compound; space group; case; functional; remark; result
β-Ga2O3; C2/m; F on O's site next to Ti on Ga's site, charge +1, spin 1/2, on the O site with 3 Ga at a mean 1.91 Å and the Ga site with 6 O at a mean 2.00 Å, about C1 symmetry, nucleus: Ga with 4 O at 1.83 to 1.86 Å, 3.34 Å from the atom with the most spin; HSE06; the sign means little, as η is near 1; "quadrupole coupling eQVzz/h of ⁶⁹Ga 15.8 MHz; field-gradient asymmetry η 0.96"
wurtzite GaN; P63mc, no. 186; defect pair of an iron dopant on a gallium site and the lithium interstitial, charge +1, spin 5/2, about Cs symmetry, nucleus: Ga with 4 N at 1.94 to 1.95 Å, 3.19 Å from the atom with the most spin, mean of 2 alike, the lower in isotropic coupling's size of 2 such; HSE06; -; "quadrupole coupling eQVzz/h of ⁶⁹Ga -4.99 MHz; field-gradient asymmetry η 0.41; net spin on the atom (in its Voronoi cell) 0.009 electrons; net s spin on the atom (in its PAW sphere) 0.002 electrons; net p spin on the atom (in its PAW sphere) 0.005 electrons; net d spin on the atom (in its PAW sphere) 0.003 electrons"